When Mo1 S2 Se2 W1 [Pm, No. 6] is calculated with r2SCAN+D3(BJ) (remark: doubtful), the conduction-band effective mass is 0.63 mₑ.
We ran GLLB-SC on Li2PbHfSe4 [Pmm2] (at 2 GPa) (remark: doubtful) and found that its conduction-band effective mass is 0.49 mₑ.